{"compound": "Na3Ba2NpO6", "space_group": "C2/m", "method": "r2SCAN+U", "net magnetic moment μ [Bohr magnetons per atom]": 0.17}